Simulation summary

Formula, Case, Method, Remark, Result
amorphous Si₃N₄ terminated with 4.3 F and 4.3 NH per nm², "Zr atom (bonded to 4 Cl, and to N of the surface) of intact adsorbed ZrCl4, coverage 0.86 × 10¹⁴ cm⁻²", HSE06 ΔSCF on r2SCAN+rVV10 geometries, "not checked against measurements; one small patch, and a learned potential made the glass; the surface is metastable, as it has a lower form; less sure for a transition metal in a compound", core-level Zr 3d5/2 binding-energy shift (relative to Zr bonded to 4 Cl in gaseous ZrCl4) -1.90 eV
"Ge(100)-(2×1) with two H atoms per dimer, one at each end", "Zr atom (in C9H17N2Zr; bonded to 2 N and 5 C, and to Ge of the surface) of the adsorbed product of the step Ge-H* + ZrCp(NMe2)3 → Ge-Zr(C5H5)(NMe2)2* + HNMe2, coverage 0.78 × 10¹⁴ cm⁻²", PBEsol ΔSCF on r2SCAN+rVV10 geometries, not checked against measurements; the product may have lower forms; less sure for a transition metal in a compound, core-level Zr 3d5/2 binding-energy shift (relative to Zr bonded to 3 N and 5 C in gaseous ZrCp(NMe2)3) -0.30 eV